With r2SCAN+rVV10, we obtain for Mo(CO)6 adsorbed on a full inhibitor layer of ethanol (bound by EtOH → C2H5O* + ½ H2; 6.7 per nm²), less one molecule per cell, on bare W(110) surface (1.48 nm² cell) (remark: not checked against measurements; the reference layer relaxed to a lower form) a molecular adsorption energy, E(surface + molecule) − E(surface) − E(molecule) of -0.40 eV. Calculations on WCl5 adsorbed on a full inhibitor layer of (dimethylamino)trimethylsilane (bound by SiMe3(NMe2) + H* → SiC3H9* + C2H7N; 2.8 per nm²), less one molecule per cell, on OH-terminated amorphous SiO2 (4.1 OH nm⁻²) (1.45 nm² cell) with HSE06-D3(BJ)//r2SCAN+rVV10 (remark: not checked against measurements; one patch of a glass that a learned potential made; the slab has a lower form) yield a molecular adsorption energy, E(surface + molecule) − E(surface) − E(molecule) of -0.98 eV. With rev-vdW-DF2//r2SCAN+rVV10, we obtain for MoO2Cl2 adsorbed on a full inhibitor layer of bis(dimethylamino)dimethylsilane (bound by SiMe2(NMe2)2 + H* → SiC4H12N* + C2H7N; 2.0 per nm²), less one molecule per cell, on OH- and NH-terminated β-Si3N4(0001) (6.0 OH/nm², 6.0 NH/nm²) (1.50 nm² cell) (remark: not checked against measurements; the slab has a lower form) a molecular adsorption energy, E(surface + molecule) − E(surface) − E(molecule) of -0.75 eV. With optB88-vdW//r2SCAN+rVV10, we obtain for tricarbonyl(trimethylenemethane)ruthenium adsorbed on a full inhibitor layer of acetic acid (bound by AcOH → C2H3O2* + ½ H2; 7.6 per nm²), less one molecule per cell, on bare Ru(0001) surface (1.57 nm² cell) (remark: not checked against measurements; the inhibitors move aside, over an unknown barrier) a molecular adsorption energy, E(surface + molecule) − E(surface) − E(molecule) of -0.59 eV. With optB88-vdW//r2SCAN+rVV10, we obtain for Mo(CO)6 adsorbed on a full inhibitor layer of acetylacetone (enol) (bound by Hacac → C5H7O2* + ½ H2; 3.3 per nm²) on bare Mo(110) surface (1.54 nm² cell) (remark: not checked against measurements) a molecular adsorption energy, E(surface + molecule) − E(surface) − E(molecule) of -0.57 eV. With optB88-vdW//r2SCAN+rVV10, we obtain for bis(tert-butylimido)bis(dimethylamido)molybdenum adsorbed on a full inhibitor layer of trimethoxy(propyl)silane (bound by Si(nPr)(OMe)3 → SiC5H13O2* + CH3O*; 1.7 per nm²) on bare TiN(100) (1.78 nm² cell) (remark: not checked against measurements; its electronic state is in doubt) a molecular adsorption energy, E(surface + molecule) − E(surface) − E(molecule) of -0.95 eV. With HSE06-D3(BJ)//r2SCAN+rVV10, we obtain for GeH4 adsorbed on OH-terminated amorphous Al2O3 (7.2 OH nm⁻²) (1.11 nm² cell) (remark: not checked against measurements; includes a surface proton's move; one patch of a glass that a learned potential made; the slab has a lower form) a molecular adsorption energy, E(surface + molecule) − E(surface) − E(molecule) of -0.51 eV. Calculations on H2O adsorbed on a full inhibitor layer of methanesulfonic acid (bound by MeSO3H → CH3SO3* + ½ H2; 5.4 per nm²) on bare Cu(111) (1.48 nm² cell) with optB88-vdW//r2SCAN+rVV10 (remark: r2SCAN+rVV10 missed its lab check on layers' densities and losses; includes a rearrangement of the surface) yield a molecular adsorption energy, E(surface + molecule) − E(surface) − E(molecule) of -0.36 eV. Calculations on H2 adsorbed on a full inhibitor layer of (dimethylamino)trimethylsilane (bound by SiMe3(NMe2) + H* → SiC3H9* + C2H7N; 2.5 per nm²) on OH-terminated amorphous HfO2 (6.7 OH nm⁻²) (1.19 nm² cell) with r2SCAN+rVV10 (remark: this method missed its lab check on layers' densities and losses; one patch of a glass that a learned potential made) yield a molecular adsorption energy, E(surface + molecule) − E(surface) − E(molecule) of -0.13 eV.